We ran r2SCAN meta-GGA on TaAgAl (P2/m) and found that its mass density is 10.42 g/cm3, its energy relative to competing phases is 65 meV/atom, its cohesive energy Ec is 4.96 eV per atom and its Fermi-level density of states is 0.41 per eV per atom.
We ran r2SCAN meta-GGA on MgZr2N (P63/mmc) and found that its mass density is 5.05 g/cm3, its energy relative to competing phases is 56 meV/atom, its cohesive energy Ec is 5.45 eV per atom and its Fermi-level density of states is 0.46 per eV per atom.
We ran r2SCAN meta-GGA on NaBi7Cu7RuO8Se8 (Pm) and found that its mass density is 8.14 g/cm3, its energy relative to competing phases is 32 meV/atom and its cohesive energy Ec is 3.66 eV per atom.
When Ag2Te3O8 (P21/c) is calculated with r2SCAN meta-GGA, the mass density is 6.17 g/cm3 and the cohesive energy Ec is 3.51 eV per atom.
We ran r2SCAN meta-GGA on Ni8OSe15 (Cm) and found that its mass density is 6.43 g/cm3, its energy relative to competing phases is 83 meV/atom, its cohesive energy Ec is 3.55 eV per atom and its Fermi-level density of states is 0.11 per eV per atom.
We ran r2SCAN+rVV10 on RbSnBi (P63mc) and found that its mass density is 5.70 g/cm3, its energy relative to competing phases is -14 meV/atom and its cohesive energy Ec is 2.63 eV per atom.
When CuSn2As3 (Cc) is calculated with r2SCAN+rVV10, the mass density is 5.77 g/cm3, the energy relative to competing phases is -27 meV/atom, the cohesive energy Ec is 3.47 eV per atom and the Fermi-level density of states is 0.01 per eV per atom.
When LiAsTeO6 (P312) is calculated with r2SCAN meta-GGA, the mass density is 5.04 g/cm3, the energy relative to competing phases is -5 meV/atom and the cohesive energy Ec is 4.01 eV per atom.
When Ti2NbRh2Au2 (I4/mmm) is calculated with r2SCAN meta-GGA, the mass density is 11.70 g/cm3, the energy relative to competing phases is 83 meV/atom, the cohesive energy Ec is 5.30 eV per atom and the Fermi-level density of states is 0.77 per eV per atom.
We ran r2SCAN meta-GGA on NiP2 (C2/c) and found that its mass density is 4.58 g/cm3, its energy relative to competing phases is 51 meV/atom, its cohesive energy Ec is 4.19 eV per atom and its Fermi-level density of states is 0.15 per eV per atom. In experiments on NiP2 (pyrite, Pa-3), the density is 4.7 g/cm³.
When Zr2Fe3Al (R-3m) is calculated with r2SCAN meta-GGA, the mass density is 6.81 g/cm3, the energy relative to competing phases is 15 meV/atom, the cohesive energy Ec is 5.12 eV per atom and the Fermi-level density of states is 0.78 per eV per atom.
We ran r2SCAN meta-GGA on Hf4Sb2N3 (P-3m1) and found that its mass density is 11.03 g/cm3, its energy relative to competing phases is 113 meV/atom, its cohesive energy Ec is 6.31 eV per atom and its Fermi-level density of states is 0.33 per eV per atom.